Relaxed structures from a DFT study of the reaction Rh(MeCp)(chd)* → Rh(cyclo[C(CH2)CHCHCHCH])(chd)* + H* on Rh(111) precovered with 7.6 O per nm²

They can include metastable forms and reference structures, such as a clean host or a free molecule. Learned potentials proposed many of the starting structures, and made any amorphous part.

A slab (O12Rh100), relaxed in rev-vdW-DF2 with the first 50 atoms held:
112
Lattice="13.4753 0 0 -6.7377 11.67 0 0 0 27.5" pbc="T T F"
Rh 0 1.556 6
Rh 2.695 1.556 6
Rh 5.39 1.556 6
Rh 8.085 1.556 6
Rh 10.78 1.556 6
Rh -1.347 3.89 6
Rh 1.348 3.89 6
Rh 4.043 3.89 6
Rh 6.738 3.89 6
Rh 9.433 3.89 6
Rh -2.695 6.224 6
Rh 0 6.224 6
Rh 2.695 6.224 6
Rh 5.39 6.224 6
Rh 8.085 6.224 6
Rh -4.043 8.558 6
Rh -1.347 8.558 6
Rh 1.348 8.558 6
Rh 4.043 8.558 6
Rh 6.738 8.558 6
Rh -5.39 10.892 6
Rh -2.695 10.892 6
Rh 0 10.892 6
Rh 2.695 10.892 6
Rh 5.39 10.892 6
Rh 1.348 0.778 8.2
Rh 4.043 0.778 8.2
Rh 6.738 0.778 8.2
Rh 9.433 0.778 8.2
Rh 12.128 0.778 8.2
Rh 0 3.112 8.2
Rh 2.695 3.112 8.2
Rh 5.39 3.112 8.2
Rh 8.085 3.112 8.2
Rh 10.78 3.112 8.2
Rh -1.347 5.446 8.2
Rh 1.348 5.446 8.2
Rh 4.043 5.446 8.2
Rh 6.738 5.446 8.2
Rh 9.433 5.446 8.2
Rh -2.695 7.78 8.2
Rh 0 7.78 8.2
Rh 2.695 7.78 8.2
Rh 5.39 7.78 8.2
Rh 8.085 7.78 8.2
Rh -4.043 10.114 8.2
Rh -1.347 10.114 8.2
Rh 1.348 10.114 8.2
Rh 4.043 10.114 8.2
Rh 6.738 10.114 8.2
Rh 12.12 2.333 10.331
Rh -2.699 4.676 10.347
Rh -5.385 9.335 10.341
Rh 2.696 9.33 10.341
Rh 6.729 11.667 10.349
Rh 1.35 2.34 10.357
Rh 4.051 2.321 10.355
Rh 6.739 2.349 10.36
Rh 9.415 2.331 10.359
Rh 0.014 4.672 10.365
Rh 2.707 4.677 10.379
Rh 5.372 4.675 10.367
Rh 8.067 4.685 10.39
Rh -1.341 7.006 10.353
Rh 1.345 7.011 10.378
Rh 4.042 7.001 10.408
Rh 6.723 7.017 10.373
Rh 9.43 6.999 10.385
Rh -2.697 9.33 10.354
Rh -0.009 9.332 10.417
Rh 5.389 9.32 10.389
Rh -4.038 11.667 10.369
Rh -1.339 11.667 10.393
Rh 1.359 11.666 10.354
Rh 4.043 11.651 10.387
Rh -0.064 1.597 12.512
Rh 10.76 1.599 12.519
Rh -1.388 3.836 12.505
Rh 9.459 3.88 12.526
Rh -2.727 10.92 12.547
Rh 2.663 1.497 12.57
Rh 8.148 1.605 12.597
Rh 1.281 3.844 12.623
Rh -2.702 6.156 12.573
Rh -0.045 6.204 12.632
Rh 5.367 6.241 12.617
Rh -4.003 8.564 12.647
Rh 0.004 10.913 12.623
Rh -5.384 10.989 12.552
Rh 5.419 10.98 12.633
Rh 5.388 1.533 12.653
Rh 4.003 3.874 12.67
Rh 6.77 3.916 12.656
Rh 2.715 6.172 12.661
Rh 8.124 6.213 12.667
Rh -1.344 8.549 12.689
Rh 1.364 8.548 12.675
Rh 4.13 8.539 12.697
Rh 6.779 8.602 12.702
Rh 2.735 10.923 12.686
O 6.834 0.839 13.833
O 2.614 2.962 13.845
O 5.393 3.109 13.847
O 1.29 5.402 13.855
O 6.685 5.496 13.857
O -1.441 6.905 13.874
O 2.744 7.729 13.864
O 8.161 7.781 13.886
O -2.687 9.495 13.869
O 1.314 10.126 13.856
O 4.115 10.167 13.864
O 6.842 10.265 13.856
